Simulation summary

Formula, Space group, System, Method, Lowest zone-center optical phonon frequency (negative if imaginary) [cm^-1]
calcite-type cobalt carbonate, -, under uniaxial strain of +3% in the [0001] direction, CHGNet 0.3.0 (machine-learned potential), 82.02
hexagonal diamond silicon, -, -2.25% equibiaxial strain in (0001), MACE-MPA-0 (machine-learned potential), 131.1
Cu2InGaO4, P-6m2, under uniaxial strain of +1.5% in the [0001] direction, SevenNet-l3i5+D3(BJ) (machine-learned potential), 29.93
W2MoGe2Si4, Cm, -, PET-OMAD-S (machine-learned potential), 123.1